According to LDA, an ultrathin sheet of Hf2VS4Se2 in Cm (2L) has a density of states within about 0.2 eV of the Fermi level of 0.489 states/eV per atom, a spin polarisation near the Fermi level of 84.35 % and a largest spin moment on one atom of 1.123 μB.

According to GFN1-xTB (tight binding), GaAs has a bulk modulus of 56 GPa. Experimentally, it has a bulk modulus of 75 GPa (cubic).

At the LDA level, Ta4CN2 in I4/mmm shows a density of states within about 0.4 eV of the Fermi level of 0.429 states/eV per atom.

At the LDA level, the (110) surface of zinc-blende GaP in F-43m (5.8 Å film) shows an electron affinity of 5.29 eV. In the lab, it shows an electron affinity of 3.45 eV (single crystal, (110) face, cleaved surface, approximate preliminary value, photoemission).

According to GGA-PBE, the (11-20) surface of MoP in P-6m2 (9.6 Å film) has a density of states within about 0.2 eV of the Fermi level of 0.887 states/eV per atom.

At the r²SCAN level, a neutral V_Se center in a sheet of WSSe (36-atom supercell) shows a calculated widest gap near the Fermi level of 1.307 eV and a calculated gap between filled and empty levels of 1.307 eV.

According to r²SCAN+D3(BJ), a neutral V_Te center in trigonal Te (27-atom supercell) has a calculated gap between filled and empty levels of 0.000 eV.

At the GGA-PBE level, MoNiSi in F-43m shows a net magnetic moment of 0.53 μB per atom.

According to GGA-PBE, Ru2GaP in P21 has a volume of 14.0 Å³ per atom.

According to GGA-PBE, NbSSe in R3m (remark: doubtful: it includes the strain energy of another functional's geometry) has a formation energy of -0.90 eV per atom.

According to LDA+U, an ultrathin sheet of GeCrTe3 in R-3 (2L) has an electron affinity of 4.91 eV.

According to GGA-PBE, L12 PtNi3(111) in Pm-3m (8.4 Å thick layer) has a work function of 5.17 eV.

According to GGA-PBE, scheelite ZrGeO4(001) (7.9 Å thick layer) has a calculated band gap of 3.90 eV.

At the vdW-DF2 level, HfZr2N3(10-10) in P-3m1 (8.4 Å thick layer) (remark: doubtful: it includes the strain energy of another functional's geometry) shows a surface energy of 2.22 J/m².

According to MACE-MPA-0 (machine-learned potential), a neutral Zr_Ti center in ordered Zr0.25Ti0.75N in Pm-3m (32-atom host supercell, chemical potentials taken from the elemental phases) has a formation energy of 0.12 eV.

According to GGA-PBEsol, a N_O center (next to 2 Mg and 4 Zn) in ordered Mg0.5Zn0.5O in Pmmn (doped at 1 in 16, biaxially strained by -2% in the (010) plane) has a lattice constant a of 2.948 Å, a lattice constant b of 4.320 Å, a lattice constant c of 5.867 Å, a mean distance from the doped site to its 6 nearest neighbours of 2.083 Å and a change in volume per atom of -0.059 %.